First-principles data

hybrid DFT (HSE06) predicts that a substitutional F impurity at the O site adjacent to a substitutional F impurity at the O site in ordered Hf<sub>0.5</sub>Zr<sub>0.5</sub>O<sub>2</sub> (space group Pc, no. 7) (polar orthorhombic phase, Hf and Zr in alternate (001) planes, charge +1, spin 1/2, on the O site with 1 Hf and 2 Zr at a mean 2.11 Å and the O site with 2 Hf and 1 Zr at a mean 2.11 Å, about C1 symmetry, nucleus: Zr with 7 O at 2.03 to 2.30 Å, 3.47 Å from the atom with the most spin) (remark: hardly checked against measurements for such a metal; this charge is never the stable one; the orbital term is left out, and may be large; the isotropic part lacks core polarization) has an axial ⁹¹Zr hyperfine coupling b (A∥ = a + 2b) of 0.63 MHz.
DD-PBE0 on HSE06 geometries gives a substitutional Hf impurity at the Zr site adjacent to interstitial O in monoclinic ZrO<sub>2</sub> (charge +1, spin 1/2, about C1 symmetry, nucleus: Zr with 7 O at 2.07 to 2.27 Å, 3.23 Å from the atom with the most spin) (remark: this charge is never the stable one; the isotropic part lacks core polarization) an axial ⁹¹Zr hyperfine coupling b (A∥ = a + 2b) of -0.39 MHz.